{"compound": "otherwise hydrogen-covered (000-1) face of 4H-SiC with bilayer steps", "system": "reaction Al(CH3)3(g) → Al(CH3)2* + CH3* (dissociative adsorption) at two neighbouring atoms of a step's edge (bare Si and bare Si), 2.62 nm² cell", "method": "r2SCAN+rVV10", "remark": "a structure isn't fully relaxed; its electronic state is in doubt", "zero-point energy correction to the adsorption energy before reaction [eV]": 0.00, "change in zero-point energy from the separated reactants to the product [eV]": 0.07}
{"compound": "α-quartz silica", "system": "Be substituting for Si (BeSi), charge -1, spin 1/2, about C1 symmetry, nucleus: O with 2 Si at 1.62 Å, 2.66 Å from the atom with the most spin", "method": "HSE", "p contribution to the site's PAW-sphere spin magnetisation [electrons]": 0.009}
{"compound": "rhombohedral yttrium oxyfluoride", "space_group": "R-3m, no. 166", "system": "Ti interstitial (Ti_i)", "method": "HSE", "remark": "a lower state may be missing; a charge may not be stable; this method missed its lab check on levels", "zero-phonon transition energy for electron capture by the q = +3 defect [eV]": 4.32, "Franck–Condon shift for electron capture at charge +3 [eV]": 1.23, "mean phonon energy of the q → q − 1 electron-capture transition with q = +3 [meV]": 61, "lower-bound Huang-Rhys factor for capture of an electron by the defect with charge +3": 20.2, "classical electron capture barrier ΔE_b (initial charge +3) [eV]": 1.95, "free-to-bound emission peak (radiative electron capture, initial q = +3) [eV]": 3.09}
{"compound": "tetragonal zirconia", "space_group": "P4_2/nmc, no. 137", "system": "B substituting for O (BO), in the growth that favours it most, with chemical potentials relative to the elements of -1.35 eV for B and -5.34 eV for O", "method": "r2SCAN with HSE06 band edges", "remark": "not checked against measurements", "formation energy in the +4 charge state with the Fermi level at the valence band maximum [eV]": -12.89, "formation energy in the +3 charge state with the Fermi level at the valence band maximum [eV]": -8.11, "formation energy in the +2 charge state with the Fermi level at the valence band maximum [eV]": -3.53, "formation energy in the +1 charge state with the Fermi level at the valence band maximum [eV]": 0.75, "formation energy in the 0 charge state with the Fermi level at the valence band maximum [eV]": 4.80, "formation energy in the -1 charge state with the Fermi level at the valence band maximum [eV]": 9.34}
{"compound": "amorphous Si2N2O terminated with 1.7 NH2, 3.4 OH and 3.4 NH groups per nm²", "system": "etch step (*NH)2(*O)SiF + HCl(g) → (*NH)(*O)SiClF + *NH2 (HCl breaking the Si-N back bond), at the Si that starts bonded to F at 1.59, O at 1.64, N at 1.69 and N at 1.71 Å, whose 1.71 Å bond breaks, 1.18 nm² cell", "method": "r2SCAN+rVV10", "remark": "one patch of a glass that a learned potential made; one site of one small amorphous model; the saddle covers only a later part of the step; the surface is metastable, as it has a lower form", "out-of-plane dipole change per cell at the transition state (relative to the surface before reaction, positive outwards) [e Å]": -0.57, "Hirshfeld atomic charge q(N) of the reacting atom at the TS [e]": -0.20, "Hirshfeld atomic charge q(Si) of the reacting atom at the TS [e]": 0.51, "Hirshfeld atomic charge q(Cl) of the reacting atom at the TS [e]": -0.30, "Hirshfeld atomic charge q(H) of the reacting atom at the TS [e]": 0.10}
{"compound": "the aqueous cleavage of the B-O bond of B(OH)2-OSi(OH)3 (a cluster model of borosilicate glass) by HF with acetic acid", "system": "3 further explicit waters, etchant at 1 mol/L, its parts already together, associative path", "method": "ωB97M-V/C-PCM//B3LYP-D4", "remark": "this method missed its lab check", "ΔG‡(25 °C, largest rise from reactants or any earlier minimum) [kJ mol⁻¹]": 45.4, "log10 of the reaction rate per bond in 1/s from the Eyring equation at 25 °C with the preassociated etchant complex at 1 M": 4.8}
{"compound": "hydroxylated (-111) surface of monoclinic HfO2 with 2.3 terminal and 2.3 bridging OH groups per nm²", "system": "C atom (in C9H17HfN2O3; bonded to 3 H and N; one of 4 alike) of the adsorbed product of the step O-Hf(C5H5)(NMe2)2* + O3 → O-Hf(NMe2)2(C5H5O3)* (earlier: HfCp(NMe2)3 binds at O-H and loses NMe2 as HNMe2), coverage 0.76 per nm²", "method": "r2SCAN ΔSCF on r2SCAN+rVV10 geometries", "remark": "not checked against measurements; the product may have lower forms", "carbon 1s binding energy relative to that of C bonded to 3 H and one N in cyclopentadienyl tris(dimethylamino)hafnium vapour [eV]": -0.70, "initial-state C 1s binding-energy shift vs. C bound to 3 H and N in gas-phase CpHf(NMe2)3 [eV]": 0.43, "C 1s final-state shift with respect to C bonded to 3 H and N in the free HfCp(NMe2)3 molecule [eV]": -1.13}
{"compound": "amorphous indium gallium zinc oxide with an atomic ratio of In:Ga:Zn = 10:1:1", "system": "O atom (neighbours In at 2.04 Å (which has 5 O), In at 2.14 Å (5 O), In at 2.17 Å (6 O)), defect-free, quenched sample 4, 1 eV broadening, energy scale calibrated to ZnO's measured peak", "method": "LAK with a full core hole on r2SCAN geometries", "remark": "not checked against measurements; a learned potential made the glass", "O K-edge XAS peak cross-section (1st of 3 peaks) [Mb]": 1.03, "cross section at the 2nd of 3 maxima in the O K-edge NEXAFS [Mb]": 0.73, "O K-edge absorption cross section at the 3rd of 3 peaks [Mb]": 0.37}
{"compound": "Si(100)-(2×1), with one H on each dimer atom", "system": "O atom (in C13H17HfO; bonded to C and Hf) of the adsorbed product of the step Si-H* + Hf(MeCp)2Me(OMe) → Si-Hf(MeCp)2(OMe)* + CH4, coverage 0.85 per nm²", "method": "r2SCAN ΔSCF on r2SCAN+rVV10 geometries", "remark": "not checked against measurements; the product may have lower forms", "core-level O 1s binding-energy shift (relative to O bonded to C and Hf in gaseous Hf(MeCp)2Me(OMe)) [eV]": -0.23, "initial-state part of the O 1s shift (relative to O bonded to C and Hf in gaseous Hf(MeCp)2Me(OMe)) [eV]": 1.15, "final-state (screening) part of the O 1s shift (relative to O bonded to C and Hf in gaseous Hf(MeCp)2Me(OMe)) [eV]": -1.38}
{"compound": "initially clean amorphous InGaZnO4 with 3.4 O atoms per nm² each replaced by 2 Br", "system": "removal of one surface atom as GaBr3(g), 1.16 nm² cell", "method": "HSE06//r2SCAN+rVV10", "remark": "not checked against measurements; a rebuilt layer, which a real surface needn't reach; an upper bound; one patch of a glass that a learned potential made", "lowest-energy removal cost among the sites examined, any ligands taken off the surface [eV]": 2.26}
{"compound": "Si-terminated CoSi2(111) surface with one Si atom at 4.5 Å depth replaced by Ir", "method": "rev-vdW-DF2", "Ir height above the topmost atoms of the clean surface [angstrom]": -4.51, "distance of Ir from the ideal lattice position [angstrom]": 0.02, "shortest Ir–Co distance [angstrom]": 2.34, "shortest Ir–Si distance [angstrom]": 2.68, "net Bader charge of Ir [e]": -0.55, "maximal displacement magnitude among host atoms [angstrom]": 0.08}
{"compound": "w-CoO(0001) with a bridging OH density of 5.7 × 10¹⁴ cm⁻² (Co native oxide model)", "system": "reaction aniline → NHPh* + H* (by N-H scission), 1.40 nm² cell, gas at 10 Pa", "method": "transition-state theory on r2SCAN+rVV10", "remark": "this method missed its lab check on sticking probabilities; a lower path may exist; includes a rearrangement of the surface; with estimated vibrations", "log10 of the prefactor of the reaction from the adsorbed state in s⁻¹ at 250 °C": 12.7, "log10 of the first-order rate constant for reaction of the adsorbed species, in s⁻¹, at 250 °C": 4.0}
{"compound": "Mg in place of one Mo atom 1.4 Å below the Mo(100) surface", "method": "RPBE on rescaled rev-vdW-DF2 geometries", "remark": "the same calculation in rev-vdW-DF2 missed its lab check on pure metals; reference state: run without spin, though it may be magnetic", "E_seg (vs. equivalent site 4.6 Å deep, negative when this site is preferred) [eV]": -0.19}
{"compound": "diamond-cubic germanium", "space_group": "Fd-3m, no. 227", "system": "substitutional Cu (CuGe), net spin 1 μB at charge -2 and 0 μB at charge -3", "method": "HISS", "remark": "from an extrapolated curve; such barriers missed their lab check, and real ones can be far lower", "classical activation energy for hole capture at charge -3, from the CC diagram [eV]": 1.14}
{"compound": "ZrO2:Sc (Pca2₁, 6.25% cation-site substitution, 1.56% of O sites vacant for charge balance)", "system": "(001) film at +1% biaxial strain, one quasi-random Zr30Sc2O63 cell", "method": "DFT-LDA", "remark": "not checked against measurements", "average clamped static dielectric constant": 25.3, "static dielectric constant normal to the film at fixed strain": 26.8, "direction-averaged optical permittivity": 5.44, "ε_11^S (static, a = long axis)": 21.7, "low-frequency dielectric constant along [010], clamped cell": 27.4, "low-frequency dielectric constant along [001], the polar axis, at constant strain": 26.8}
{"compound": "amorphous indium gallium zinc oxide with an atomic ratio of In:Ga:Zn = 4:2:3", "system": "In atom (bonded to 6 O at 2.03 to 2.53 Å), defect-free, quenched sample 4", "method": "LAK on r2SCAN geometries", "remark": "such values missed their lab check, which had only other elements; a learned potential made the glass", "¹¹⁵In nuclear quadrupole coupling constant (C_Q) [MHz]": -306}
{"compound": "O-vacancy defect near the interface of an amorphous Al2O3 film on amorphous In3GaZn2O8", "system": "6.7 Å into the amorphous In3GaZn2O8 from interface 2, total charge +1, reaction: H in the O vacancy → the vacancy + H on a nearby anion", "method": "r²SCAN", "remark": "one path at one site in one model; the products have a lower arrangement; only H's modes are counted; not checked against measurements", "ZPE correction to E_a,fwd with ordinary hydrogen (protium) [eV]": -0.081, "zero-point energy correction to the forward activation energy, with deuterium [eV]": -0.058, "ZPE(transition state) − ZPE(final state) for hydrogen [eV]": -0.209, "zero-point vibrational energy correction to the reverse activation barrier, deuterium isotope [eV]": -0.148, "ZPE(final state) − ZPE(initial state), H isotope [eV]": 0.127, "ZPE(final state) − ZPE(initial state), D isotope [eV]": 0.090}
{"compound": "interstitial phosphorus just below the Al/Sc-terminated (111) surface of Al3Sc", "system": "1.1 P atoms/nm², most stable site 2.15 to 4.3 Å deep", "method": "BEEF-vdW on rescaled rev-vdW-DF2 geometries", "remark": "the same calculation in rev-vdW-DF2 missed its lab check on pure metals; a host atom moved far off its site; metastable, as a structure with a displaced host atom lies over 1 eV lower", "solution energy of phosphorus with respect to gaseous PH3 less 3/2 H2 (exothermic negative) [eV]": 1.22, "energy relative to adsorbed P [eV]": 2.52}
{"compound": "amorphous indium gallium zinc oxide with an atomic ratio of In:Ga:Zn = 1:1:2", "system": "Zn atom (bonded to 4 O; 2.37 Å from the defect) at interstitial H (charge +1; as a hydroxyl; nearest metals Zn at 2.2 Å, Zn at 2.4 Å, Zn at 2.5 Å, Ga at 2.5 Å and In at 2.7 Å)", "method": "r²SCAN", "remark": "such values missed their lab check; a learned potential made the glass", "⁶⁷Zn quadrupolar coupling constant C_Q [MHz]": 26.5, "η_Q": 0.61}
{"compound": "monoclinic HZO", "space_group": "Pc, no. 7", "system": "C-vacancy pair (CO–VO), polar orthorhombic phase, Hf and Zr in alternate (001) planes, charge +3, spin 1/2, on the O site with 1 Hf and 2 Zr at a mean 2.11 Å and the O site with 2 Hf and 1 Zr at a mean 2.11 Å, about C1 symmetry, nucleus: O with 2 Hf at 2.11 to 2.26 Å and 2 Zr at 2.15 to 2.29 Å, 2.64 Å from the atom with the most spin", "method": "HSE", "p contribution to the site's PAW-sphere spin magnetisation [electrons]": 0.014}
{"compound": "orthorhombic yttrium monosilicide", "space_group": "Cmcm, no. 63", "system": "0.2 at.% excess Si", "method": "PBEsol + dilute-defect thermodynamics", "remark": "the same calculation in r2SCAN missed its lab check on diffusion in compounds; a lower path may exist", "effective activation energy for diffusion via Si vacancies along the b axis at 300 °C (formation + migration) [eV]": 7.92, "effective activation energy for diffusion via Y vacancies along the b axis at 300 °C (formation + migration) [eV]": 3.67, "E_a = E_f + E_m for diffusion along [010] mediated by Si antisite-vacancy pairs at 300 °C, effective value [eV]": 2.38, "E_a = E_f + E_m for diffusion along [010] mediated by Y antisite-vacancy pairs at 300 °C, effective value [eV]": 13.37, "effective activation energy for divacancy-mediated diffusion along the b axis at 300 °C (formation + migration) [eV]": 5.65, "Q_eff for Si interstitial-mediated diffusion, ∥ b, 300 °C (E_f + E_m) [eV]": 2.92}
{"compound": "loss of one Cl atom from adsorbed SiH3Cl to the Ni/Si-terminated NiSi(111) surface, leaving SiH3* and Cl*", "method": "harmonic transition-state theory on rev-vdW-DF2", "remark": "this method missed its lab check on barriers; a lower path, on which other bonds change too, may exist", "log10(k_f/s⁻¹) at 200 °C": 6.8, "log10(k_f/s⁻¹) at 300 °C": 7.7, "log10(k_f/s⁻¹) at 400 °C": 8.3, "log10 of the reverse rate constant in s⁻¹ at 300 °C, per site at unit coverages": -3.4, "log10 of the reaction probability per gas-surface collision at 300 °C": -4.4}
{"compound": "gas-phase ligand-exchange reaction SiHCl3 + SiH(CH3)3 → SiH2Cl2 + SiCl(CH3)3", "method": "ωB97X-D3(BJ)", "entropy of the singlet transition state relative to the separated reactants at 298 K and 1 bar [J/(mol K)]": -164.4, "zero-point energy correction to the activation enthalpy from separated reactants (singlet pathway) [kJ mol⁻¹]": 4.0}
{"compound": "clean TiSi2(001) with the C54 structure", "system": "reaction Hf(NMe2)4 → C8H23HfN4* + H* (by C-H scission; Hf(NMe2)4 = tetrakis(dimethylamido)hafnium) at a full inhibitor layer of pyridine (bound by pyridine → C5H4N* + H*; 3.8 per nm²), 1.57 nm² cell, gas at 10 Pa", "method": "transition-state theory on rev-vdW-DF2//r2SCAN+rVV10", "remark": "not checked against measurements; assumes that the H is carried off; the slab has a lower form; with estimated vibrations", "log10 of the net rate per site in s⁻¹ at 150 °C, ignoring competing reactions": -28.5, "log10 of the net rate per site in s⁻¹ at 250 °C, ignoring competing reactions": -24.5, "log10 of the net rate per site in s⁻¹ at 350 °C, ignoring competing reactions": -21.7}
{"compound": "wurtzite GaN with Zn on 6.25% of the cation sites and compensating vacancies on 2.08% of the N sites", "system": "stress-free, one quasi-random Ga45Zn3N47 cell, uniform polarization reversal through the layered hexagonal structure", "method": "r²SCAN", "remark": "not checked against measurements", "ferroelectric switching barrier [meV per formula unit]": 448.4, "end-point energy difference of the switching path (final minus initial) at fixed dopant arrangement [meV per formula unit]": 10.8}
{"compound": "Cu2O(100) with 5.6 bridging OH per nm² (a model of copper's native oxide)", "system": "reaction Ru(EtCp)2 → C14H17Ru* + H* (by C-H scission, and then H2O leaves to the gas; Ru(EtCp)2 = bis(ethylcyclopentadienyl)ruthenium) at a full inhibitor layer of (dimethylamino)trimethylsilane (bound by SiMe3(NMe2) + H* → SiC3H9* + C2H7N; 2.8 per nm²), less one molecule per cell,, 1.43 nm² cell", "method": "optB88-vdW//r2SCAN+rVV10", "remark": "not checked against measurements", "ΔE, separated reactants → adsorbed products [eV]": 0.19, "ΔE_rxn (separated reactants → separated products) [eV]": 0.85}
{"compound": "gas-phase reaction Ni(acac)2 → Ni(acac)(CH3) + CH3C(O)CHCO", "system": "acac: acetylacetonate", "method": "r2SCAN-D4//PBE0-D3(BJ)", "remark": "not checked against measurements; the program warned about an electronic state; a ground state's spin is unsure", "reaction enthalpy at 298 K [kJ mol⁻¹]": 298.6}
{"compound": "tetragonal titanium trialuminide", "space_group": "I4/mmm, no. 139", "system": "N_i migration, at the highest saddle for diffusion within the (001) plane, N next to 3 Al and 1 Ti", "method": "r²SCAN", "N Bader charge [e]": -2.22, "volume of the N atom's Bader basin [Å³]": 14.0}
{"compound": "solution-phase equilibrium [Cr(H2O)6]²⁺ ⇌ [Cr(OH)(H2O)4]⁺ + H⁺ + H2O (solvent: water)", "method": "ωB97M-V/C-PCM//B3LYP-D4 with no outer waters and a literature proton hydration energy", "remark": "the same calculation in ωB97M-V/SMD missed its lab check", "pK_a at 25 °C": 5.0}
{"compound": "O2 adsorbed on the (111) face of rhodium with an existing adlayer of 1.3 acac/nm²", "system": "1.57 nm² cell, acac: acetylacetonate", "method": "optB88-vdW//rev-vdW-DF2", "remark": "the same calculation in rev-vdW-DF2 missed its lab check on clean surfaces", "binding energy to the surface (negative if bound) [eV]": -1.82}
{"compound": "aqueous-phase [SnCl4(H2O)2]", "system": "octahedral, singlet", "method": "ωB97M-V/SMD//B3LYP-D4 with no outer waters", "Sn IAO atomic charge [e]": 1.45, "average IAO charge per Cl ligand [e]": -0.46, "average intrinsic atomic orbital (IAO) charge per coordinated water molecule [e]": 0.20, "highest IAO charge on any H atom [e]": 0.449}
{"compound": "gas-phase dissociation SiH3(NEtMe) → SiH2(NEtMe) + H", "method": "ωB97M-V//ωB97X-D3(BJ)", "remark": "not checked against measurements", "bond dissociation energy D_0 [eV]": 3.80}